Calculated properties

Li<sub>2</sub>CuAs (P-3m1, #164), sodium incorporated on the lithium sublattice (Na<sub>Li</sub>), site fraction 1/36; DFT-r2SCAN; substitution energy 0.7 eV
KScRu<sub>2</sub>O<sub>6</sub> (Imm2, #44), bismuth incorporated on the ruthenium sublattice (Bi<sub>Ru</sub>), site fraction 1/6; DFT-HSE06 (remark: doubtful: it includes the strain energy of another functional's geometry); substitution energy 0.3 eV
CuSnBi (F-43m), Sb substituting for Sn, 1 in 8; MACE-MPA-0+D3(BJ) (machine-learned potential); substitution energy 0.2 eV
CaLaCuSe<sub>2</sub>Te (Cmcm, #63), lead incorporated on the copper sublattice (Pb<sub>Cu</sub>), site fraction 1/6; DFT-r2SCAN; substitution energy 2.4 eV
CuBSe<sub>2</sub> (Pna2<sub>1</sub>, #33), tellurium incorporated on the selenium sublattice (Te<sub>Se</sub>) (site 1 of 2), site fraction 1/16; vdW-DF-cx (remark: doubtful: it includes the strain energy of another functional's geometry); substitution energy 0.8 eV
SeS (P2<sub>1</sub>2<sub>1</sub>2<sub>1</sub>, #19), tellurium incorporated on the selenium sublattice (Te<sub>Se</sub>) (site 2 of 2), site fraction 1/16; DFT (LDA) (remark: doubtful: it includes the strain energy of another functional's geometry); substitution energy 0.2 eV
wurtsalt ZnZrN<sub>2</sub> (P3m1, #156), phosphorus incorporated on the nitrogen sublattice (P<sub>N</sub>) (6-fold site), site fraction 1/18; PET-OMat-S+D3(BJ) (machine-learned potential); substitution energy 1.3 eV
cubic spinel CuRh<sub>2</sub>O<sub>4</sub>, selenium incorporated on the oxygen sublattice (Se<sub>O</sub>), site fraction 1/16; DFT-HSE06 (remark: doubtful: the cell isn't fully relaxed); substitution energy 2.3 eV
Gd<sub>3</sub>YO<sub>6</sub> (R-3, #148), lead incorporated on the yttrium sublattice (Pb<sub>Y</sub>) (site 2 of 2), site fraction 1/4; MACE-MPA-0+D3(BJ) (machine-learned potential); substitution energy 6.7 eV
Ti3Ni4 (R-3), Lu substituting for Ti, 1 in 12; PET-OMat-S (machine-learned potential); substitution energy 0.1 eV
TlNbOF<sub>4</sub> (C2, #5), germanium incorporated on the niobium sublattice (Ge<sub>Nb</sub>), site fraction 1/4; AM05 (remark: doubtful: it includes the strain energy of another functional's geometry); substitution energy 7.0 eV
MgFe<sub>2</sub> (Fd-3m, #227), copper incorporated on the magnesium sublattice (Cu<sub>Mg</sub>), site fraction 1/8; DFT-r2SCAN (remark: doubtful); substitution energy 0.6 eV